Simulation summary

delafossite AgInO2 [R-3m] | SevenNet-l3i5 (machine-learned potential) | c44 11.29 GPa | ν (Hill average) 0.382